o-HfO2 (Pca21), defect pair of a C substitutional on O and an Y substitutional on Hf, charge 0, spin 1/2, on the O site with 4 Hf at a mean 2.18 Å, about C1 symmetry, nucleus: Hf with 6 O at 2.03 to 2.23 Å and 1 C at 2.21 Å, 2.21 Å from the atom with the most spin by DFT-HSE06 (remark: the electron may be partly the host's own; the isotropic part lacks core polarization) -> ¹⁷⁷Hf principal hyperfine coupling constant (smallest in magnitude) -9.57 MHz, ¹⁷⁷Hf principal hyperfine coupling constant (middle by magnitude) -10.8 MHz, largest-magnitude principal value of the ¹⁷⁷Hf hyperfine tensor -11.8 MHz